At the DFT (PBEsol) level, Cl replacing Si at the Σ3 (111)[11̄0] symmetrical tilt grain boundary in C1 NiSi₂ (solute coverage of one atom per 0.88 nm²) (remark: not checked against measurements) shows a ΔE_seg for the lowest-energy segregation site, bulk NiSi₂ substitutional reference (negative = attractive) of -1.80 eV.